We ran r2SCAN on ZrGe2N4 (space group Pnma) and found that its D_calc is 5.23 g/cm^3, its energy above the convex hull of competing phases is 30 meV/atom and its E_coh is 5.34 eV/atom.